{"formula": "α-cristobalite SiO2(101) with 4.9 F per nm²", "case": "O atom (bonded to O and Si of the surface) of adsorbed atomic O, coverage 0.61 per nm²", "xc": "r2SCAN ΔSCF on r2SCAN+rVV10 geometries", "remark": "its lab check passed, but had no case like this; a bond of the surface opens", "initial-state part of the O 1s shift (relative to the substrate's own line) [eV]": 1.39}
{"formula": "p(2×2) asymmetric-dimer reconstruction of clean Si(100)", "case": "O atom (bonded to C) of intact adsorbed CO, coverage 0.85 × 10¹⁴ cm⁻²", "xc": "r2SCAN ΔSCF on r2SCAN+rVV10 geometries", "remark": "not checked against measurements", "initial-state part of the O 1s shift (relative to O bonded to C in gaseous CO) [eV]": 0.99}
{"formula": "hydroxylated α-Al₂O₃(0001) surface with 15.3 bridging OH groups per nm²", "case": "O atom (in C2H6AlO3; bonded to 2 O) of the adsorbed product of the step O-AlMe2* + O3 → O-AlMe(CH2-OOOH)* (earlier: AlMe3 monomer binds at O-H and loses Me as CH4), coverage 0.73 × 10¹⁴ cm⁻²", "xc": "r2SCAN ΔSCF on r2SCAN+rVV10 geometries", "remark": "not checked against measurements; the product may have lower forms", "initial-state part of the O 1s shift (relative to O bonded to 2 O in gaseous O3) [eV]": -6.13}
{"formula": "model 2 of the SiO₂/Si(001) interface", "case": "O atom (bonded to 2 Si at 1.62 to 1.63 Å with an angle of 149°; 3.3 Å from the defect's centre; 0.6 Å into the amorphous SiO2 from the interface) at a Si dangling bond (backed by three Si, a centre of the Pb family) (charge 0; spin moment 1 μB; 1.1 Å into the Si from the interface) in a stack", "xc": "PBEsol ΔSCF on HSE06 geometries", "remark": "atoms' shifts narrowly missed their lab check; one small model of the interface", "initial-state part of the O 1s shift (relative to the mean line inside the amorphous SiO2 without the defect) [eV]": 0.06, "final-state (screening) part of the O 1s shift (relative to the mean line inside the amorphous SiO2 without the defect) [eV]": -1.12}